Pt2Ga3 (P-3m1) by CHGNet 0.3.0 (machine-learned potential) (remark: without LO-TO splitting) → highest phonon wavenumber at q = 0 (without LO–TO splitting) 158 cm^-1
WNb3O8 (P2/m, #10), -1% uniaxial deformation along [010] by PET-MAD-S 1.6 (machine-learned potential) → E(ε) − E(0) 0.914 meV atom⁻¹, uniaxial stress (tension positive) -2.570 GPa
Co2NiSiGe (P3m1, #156) by PET-MAD-S 1.6 (machine-learned potential) → volume per atom 12.1 Å^3/atom
SnCaO3 (R3m, #160), external pressure of 8 GPa by HSE06@PBE → calculated Eg 4.29 eV; vs measured: SnCaO3 (perovskite, Pnma) at ambient pressure: optical gap 4.44 eV
GaInS2 (R3m, #160) by GW (G₀W₀@LDA) → calculated Eg 1.84 eV
Al4Mg3 (C2/m, #12), (001) biaxial strain, ε = -1% by DFT (r2SCAN) (remark: doubtful: it includes the strain energy of another functional's geometry) → E(ε) − E(0) 4.192 meV atom⁻¹
cubic perovskite TiBaO3, -1.2% uniaxial deformation along [110] by DFT-PBEsol (remark: doubtful: the result may have an error that comes from the set-up or the analysis) → average electron effective mass 0.57 m0; vs measured: TiBaO3 (P4mm): electron mass 6.5 m_e (n-type)
CdMg5O6 (P2/m, #10) by DFT-PBE → average electron effective mass 0.31 m0
alpha-LaC2 by DFT-PBE (remark: without LO-TO splitting) → highest phonon wavenumber at q = 0 (without LO–TO splitting) 1649 cm^-1
NbWTe4, nanosheet, +1% in-plane biaxial strain by DFT (LDA) → E_vac − EF 5.10 eV
rocksalt InAs by DFT-PBEsol → formation energy per atom -0.06 eV per atom; vs measured: InAs (F-43m): formation enthalpy -58.6 kJ/mol (298 K)
InGa3AlP5 (R3m) by PET-OMat-S (machine-learned potential) → lowest ω_opt(Γ) (< 0 if imaginary) 47.21 cm^-1